Computed values

crystal	symmetry	system	method	remark	result
4H-SiC	P63mc	N on C's site next to a vacancy of Si, 4H polytype, charge -2, spin 1/2, on the hexagonal site of C and the quasi-cubic site of Si, about C1 symmetry, nucleus: C with 4 Si at 1.87 to 1.90 Å, 2.91 Å from the atom with the most spin	hybrid DFT (HSE06)	-	isotropic ¹³C hyperfine coupling a 17.4 MHz; axial ¹³C hyperfine coupling b (A∥ = a + 2b) 4.21 MHz; net spin on the atom (in its Voronoi cell) 0.038 electrons; net s spin on the atom (in its PAW sphere) 0.003 electrons; net p spin on the atom (in its PAW sphere) 0.021 electrons
α-quartz SiO<sub>2</sub>	-	C<sub>Si</sub>-C<sub>O</sub> complex, charge +1, spin 1/2, about C1 symmetry, nucleus: C with 1 O at 1.33 Å, 1 C at 1.45 Å and 1 Si at 1.93 Å, part of the defect and with the most spin	DD-PBE0 on HSE06 geometries	-	isotropic ¹³C hyperfine coupling a 97.5 MHz; axial ¹³C hyperfine coupling b (A∥ = a + 2b) 61.9 MHz; net spin on the atom (in its Voronoi cell) 0.617 electrons
β-Si<sub>3</sub>N<sub>4</sub>	-	O<sub>N</sub>-C<sub>Si</sub> complex, charge -2, spin 1/2, on the N site with 3 Si at a mean 1.74 Å, about C1 symmetry, nucleus: C with 2 N at 1.45 to 1.46 Å and 1 Si at 1.95 Å, part of the defect and with the most spin	DD-PBE0 on HSE06 geometries	-	isotropic ¹³C hyperfine coupling a 176 MHz; axial ¹³C hyperfine coupling b (A∥ = a + 2b) 77.0 MHz; net spin on the atom (in its Voronoi cell) 0.700 electrons
diamond (C)	-	F<sub>C</sub>, charge 0, spin 3/2, about C3v symmetry, nucleus: C with 4 C at 1.47 to 1.55 Å, 1.47 Å from the atom with the most spin, mean of 3 alike	DD-PBE0 on HSE06 geometries	a state with opposed spins is lower; not HSE06's ground state	isotropic ¹³C hyperfine coupling a -10.0 MHz; axial ¹³C hyperfine coupling b (A∥ = a + 2b) 0.54 MHz; net spin on the atom (in its Voronoi cell) 0.000 electrons